monoclinic HfO2 (P21/c), interstitial Fe, charge +3, spin 3/2, about Ci symmetry, nucleus: Hf with 7 O at 2.04 to 2.29 Å, 3.8 Å from the atom with the most spin, mean of 2 alike by r2SCAN on HSE06 geometries (remark: hardly checked against measurements for such a metal; the isotropic part lacks core polarization) => isotropic component of the ¹⁷⁷Hf hyperfine tensor 1.23 MHz, ¹⁷⁷Hf dipolar HFC A_dip (A∥ = A_iso + 2A_dip) 0.18 MHz
ordered Hf0.5Zr0.5O2 (Pc, no. 7), complex formed by an O vacancy and an Al-for-Zr substitution, polar orthorhombic phase, Hf and Zr in alternate (001) planes, charge +2, spin 1/2, on the O site with 2 Hf and 2 Zr at a mean 2.19 Å, about C1 symmetry, nucleus: Hf with 7 O at 2.02 to 2.34 Å, 2.34 Å from the atom with the most spin by r2SCAN on HSE06 geometries (remark: the isotropic part lacks core polarization) => isotropic component of the ¹⁷⁷Hf hyperfine tensor -7.73 MHz, ¹⁷⁷Hf dipolar HFC A_dip (A∥ = A_iso + 2A_dip) 0.26 MHz
HfSiO4 (I41/amd), N on O's site next to a vacancy of O, charge 0, spin 1/2, about Cs symmetry, nucleus: Hf with 7 O at 2.04 to 2.23 Å, 3.71 Å from the atom with the most spin by PBEsol on HSE06 geometries (remark: this charge is never the stable one; the isotropic part lacks core polarization) => isotropic component of the ¹⁷⁷Hf hyperfine tensor 55.6 MHz, ¹⁷⁷Hf dipolar HFC A_dip (A∥ = A_iso + 2A_dip) 6.55 MHz